DFT results

Formula  System  Method  r(Ta···F) of the scissile bond in the transition structure [angstrom]  TS imaginary mode frequency with a frozen slab (absolute value) [1/cm]  q_ads(TS), net Bader charge [e]  Zero-point energy contribution to the forward activation barrier [eV]
dissociation of adsorbed TaF into adsorbed Ta and F on the Si-terminated TaSi2(10-12) surface precovered with 2.6 SiCl per nm²  slab cell with a surface area of 1.53 nm²  rev-vdW-DF2  2.66  97  -0.11  -0.01